Simulation summary

Co3Ru3W2 in P-6m2, neutral W-on-Co antisite (W_Co), calculated in a cell of 24 atoms; mBEEF; D(E) averaged from about 0.4 eV below to about 0.4 eV above EF 0.816 states/eV per atom
W3VS5Se3 in P3m1, neutral Se vacancy (site 3 of 3), 36-atom cell, from the pure elements; SevenNet-l3i5 (machine-learned potential) (remark: doubtful: it includes the strain energy of another functional's geometry); formation energy E_f 1.9 eV
Bi3Cs3S3Se2Te in Cm; PBEsol (remark: doubtful); mh* (harmonic average over directions) 0.646 mₑ
MgSSeZn in P6_3mc; r2SCAN; volume 23 Å³/atom
Ba4PSn in P4/mmm; HISS+SOC; calculated bandgap 0.0 eV
W in Im-3m; r2SCAN; lattice parameter a 3.169 Å; vs measured: a = 3.17 Å (bcc)
magnesium orthovanadate in Cmce, Co-on-vanadium substitution (Co_V), 1 in every 4 substituted; r2SCAN; calculated E_LUMO − E_HOMO 1.112 eV
O11SrTa4 in P6_322, C-on-O substitution (C_O) (site 3 of 3), 1 in every 22 substituted; MACE-MPA-0 (machine-learned potential); substitution energy E_sub 7.8 eV